First-principles data

DFT-r2SCAN run on AuCuSn8(100) slab (space group C222), 10.0 Å thin film finished: density of electronic states g(E) within roughly 0.2 eV on either side of the Fermi level = 0.427 states/eV per atom
r2SCAN+rVV10 run on HfTiGe2Si2 (space group F222), (110) surface, 6.4 Å film finished: density of electronic states g(E) within roughly 0.2 eV on either side of the Fermi level = 0.414 states/eV per atom
DFT-PBE run on δ-tungsten mononitride(11-20) slab (space group P-6m2), 8.6 Å thin film finished: density of electronic states g(E) within roughly 0.2 eV on either side of the Fermi level = 0.537 states/eV per atom
rev-vdW-DF2 run on ReSTe (space group R3m) finished: density of electronic states g(E) within roughly 0.2 eV on either side of the Fermi level = 0.809 states/eV per atom, average Fermi velocity = 2.921 10⁵ m/s
DFT-PBE run on ordered Hf0.5Ti0.5SSe (space group P2/m) (remark: doubtful) finished: density of electronic states g(E) within roughly 0.2 eV on either side of the Fermi level = 0.137 states/eV per atom
DFT-r2SCAN run on VCo2Sn (space group Fm-3m), (110) surface, 4.3 Å film (remark: doubtful) finished: density of electronic states g(E) within roughly 0.2 eV on either side of the Fermi level = 0.546 states/eV per atom, DOS spin polarization near E_F = 1.71 %, highest spin moment of any atom = 1.644 μB
rev-vdW-DF2 run on TaW2 (space group Fmmm), (001) surface, 20.3 Å film finished: density of electronic states g(E) within roughly 0.2 eV on either side of the Fermi level = 0.549 states/eV per atom
DFT-PBEsol run on Co, (111) film, about 8 Å thick, with Pd for the outermost Co finished: density of electronic states g(E) within roughly 0.2 eV on either side of the Fermi level = 0.864 states/eV per atom, DOS spin polarization near E_F = -54.33 %, highest spin moment of any atom = 1.813 μB
DFT-PBE run on RuRhAl2(110) slab (space group P4/mmm), 6.4 Å thin film finished: density of electronic states g(E) within roughly 0.2 eV on either side of the Fermi level = 0.756 states/eV per atom
DFT-PBE run on Au2AgSn (space group P-6m2), (11-20) surface, 8.3 Å film finished: density of electronic states g(E) within roughly 0.2 eV on either side of the Fermi level = 0.318 states/eV per atom
DFT-PBEsol run on MoSiO4(100) slab (space group Cmmm), 9.5 Å thin film finished: density of electronic states g(E) within roughly 0.2 eV on either side of the Fermi level = 0.211 states/eV per atom
r2SCAN+D3(BJ) run on Li3Ga2 (space group R-3m) finished: density of electronic states g(E) within roughly 0.2 eV on either side of the Fermi level = 0.174 states/eV per atom
RPBE run on Al (space group Fm-3m), (001) surface, 8.1 Å film finished: density of electronic states g(E) within roughly 0.2 eV on either side of the Fermi level = 0.442 states/eV per atom
optB88-vdW run on TiNi2AuZn2 (space group P4mm) finished: density of electronic states g(E) within roughly 0.2 eV on either side of the Fermi level = 0.763 states/eV per atom
WC run on white tin (tin) finished: density of electronic states g(E) within roughly 0.2 eV on either side of the Fermi level = 0.505 states/eV per atom, average Fermi velocity = 12.36 10⁵ m/s
DFT-PBEsol run on rock-salt LuBi (space group Fm-3m), (001) surface, 6.2 Å film (remark: doubtful) finished: density of electronic states g(E) within roughly 0.2 eV on either side of the Fermi level = 0.105 states/eV per atom